{"formula": "BSe", "sg": "P6₃mc, hexagonal", "xc": "HSE06+D3", "volume [Å³/atom]": 15.5}
{"formula": "Cs2SrMgF6", "sg": "Pm-3m", "xc": "r²SCAN+rVV10", "density [g/cm³]": 4.58, "energy above competing phases [meV/atom]": 61, "cohesive energy [eV/atom]": 4.65}
{"formula": "La₆RuGa₂", "sg": "P6̄2m, hexagonal", "xc": "DFT (r2SCAN)", "magnetic moment [μB/atom]": 0.00}
{"formula": "AgCd₁₁Zn₄Te₁₅Br", "sg": "Cm, monoclinic", "case": "NM calculation", "xc": "HSEsol", "formation energy [eV/atom]": -0.53}
{"formula": "Gd4VO4Se3", "sg": "P2/m", "case": "(20-1) surface", "xc": "DFT (r2SCAN)", "surface energy [J/m2]": 0.85}
{"formula": "Cu₂ZnSnTe₃Se", "sg": "Cm, monoclinic", "xc": "r²SCAN+rVV10", "formation energy [eV/atom]": -0.29}
{"formula": "LaCuGeN", "sg": "P4/nmm", "case": "(001) surface", "xc": "DFT (r2SCAN)", "adsorption energy of whole NH3 in r2SCAN [eV]": -0.67}
{"formula": "HfZn₂Al", "sg": "P4/mmm, tetragonal", "xc": "DFT (r2SCAN)", "density [g/cm³]": 8.66, "energy above competing phases [meV/atom]": -10, "cohesive energy [eV/atom]": 3.58, "states at Fermi level [per eV per atom]": 0.27}
{"formula": "Zn₃Ga₄Al₃Ge₃N₁₃", "sg": "P6₃, hexagonal", "xc": "DFT (r2SCAN)", "volume [Å³/atom]": 11.2}
{"formula": "Rb2Ba2Ca3H12", "sg": "R-3", "case": "(10-17) surface", "xc": "DFT (r2SCAN)", "remark": "perhaps lowered by a distortion", "surface energy [J/m2]": 0.44}
{"formula": "Ba2AlSbS2", "sg": "Pnma", "case": "neutral S vacancy, S-rich", "xc": "hybrid DFT (HSE06)", "formation energy [eV]": 3.56}
{"formula": "WOs₅Al₇", "sg": "I4mm, tetragonal", "xc": "DFT (r2SCAN)", "formation energy [eV/atom]": -0.48}
{"formula": "FeTiN₂", "sg": "P4/nmm, tetragonal", "xc": "DFT (r2SCAN)", "formation energy [eV/atom]": -0.99}
{"formula": "AgBi₁₁Ta₄O₂₈", "sg": "P1, triclinic", "xc": "hybrid DFT (HSE06)", "formation energy [eV/atom]": -1.65}
{"formula": "Ca₃PbSnAs₂Se₂", "sg": "R3̄m, rhombohedral", "xc": "r²SCAN+rVV10", "magnetic moment [μB/atom]": 0.00}
{"formula": "WMoO₆", "sg": "P2₁/m, monoclinic", "xc": "r²SCAN+rVV10", "volume [Å³/atom]": 13.5}
{"formula": "Pt₇Ge", "sg": "I4mm, tetragonal", "xc": "DFT (r2SCAN)", "volume [Å³/atom]": 15.6}
{"formula": "ScZrHg₂B₃", "sg": "P3̄m1, trigonal", "xc": "DFT (r2SCAN)", "volume [Å³/atom]": 14.5}
{"formula": "IrCu3", "sg": "I4132", "xc": "DFT (r2SCAN)", "remark": "the magnetic order is undecided", "magnetic moment [μB/atom]": 0.09}
{"formula": "PtInTe", "sg": "R3̄m, rhombohedral", "xc": "r²SCAN+rVV10", "volume [Å³/atom]": 24.4}
{"formula": "SbAs₇O₂₀", "sg": "P1, triclinic", "xc": "DFT (r2SCAN)", "shear modulus [GPa]": 64, "Young's modulus [GPa]": 157}
{"formula": "Al₂TiO₅", "sg": "P1̄, triclinic", "xc": "hybrid DFT (HSE06)", "computed band gap [eV]": 5.12}
{"formula": "In₃Al₃SiS₈", "sg": "C2, monoclinic", "xc": "hybrid DFT (HSE06)", "computed least direct gap [eV]": 1.16}
{"formula": "Ag₃VS₄", "sg": "I4̄2m, tetragonal", "xc": "hybrid DFT (HSE06)", "computed least direct gap [eV]": 1.58, "computed band gap with spin-orbit coupling [eV]": 1.04}